DFT results

| Compound | Space group | Theory | Remark | Result |
|---|---|---|---|---|
| Ag5In | P-62m, no. 189 | SevenNet-0 (machine-learned potential) | without LO-TO splitting | highest optical phonon frequency at Γ 143 cm-1 |
| TiIn | P4/mmm, no. 123 | MS2 | - | mean atomic volume 19 A^3/atom |